Computed values

Si(100)-(2×1) with the dangling bond of every dimer atom saturated by one Cl, surface Cl atom (bonded to Ti of the adsorbate; 2.8 Å above the adsorbate-free surface's top heavy atom) beside reacted TiI4 (split into ClI3Ti (with Cl from the slab, with no bond to the surface) and I (on Si)), surface concentration Γ = 0.85 nm⁻² / PBEsol ΔSCF on r2SCAN+rVV10 geometries (remark: its lab check passed, but had no case like this; other products may be lower) / Cl 2p3/2 core-level binding energy (CLBE, from the surface's pre-adsorption vacuum level, aligned to one measured peak): 204.52 eV
pristine am-Al₂O₃ surface, Cl atom (bonded to Al) of intact adsorbed AlCl3, surface concentration Γ = 0.90 nm⁻² / PBEsol ΔSCF on r2SCAN+rVV10 geometries (remark: its lab check passed, but had no case like this; one small patch, and a learned potential made the glass; partly dissociated, with a bond stretched by over 18%; a bond of the surface opens) / Cl 2p3/2 core-level binding energy (CLBE, from the surface's pre-adsorption vacuum level, aligned to one measured peak): 204.91 eV
bare m-HfO₂(001) surface, Cl atom (bonded to B) of intact adsorbed BCl3, surface concentration Γ = 0.95 nm⁻² / HSE06 ΔSCF on r2SCAN+rVV10 geometries (remark: its lab check passed, but had no case like this; the surface is metastable, as it has a lower form; at best metastable, as a reacted form is lower; a bond of the surface opens) / Cl 2p3/2 core-level binding energy (CLBE, from the surface's pre-adsorption vacuum level, aligned to one measured peak): 204.96 eV